K₂SiP₂ (Ibam, orthorhombic), at 600 K
functional: r2SCAN+rVV10
lattice contribution to the thermal conductivity: 1.4 W/m·K
κ_lat without phonon-isotope scattering: 1.4 W/m·K
κ_lat (grain size 100 nm): 1.2 W/m·K
lattice heat diffusivity: 0.90 mm²/s
CV/V: 1.51 MJ/(m³ K)
mode-heat-capacity-weighted average anharmonic linewidth as a percentage of frequency: 5.1

SrMg₃SnN₄ (Cm, monoclinic)
functional: r2SCAN meta-GGA
remark: without LO-TO splitting
top zone-centre optical mode: 714 cm-1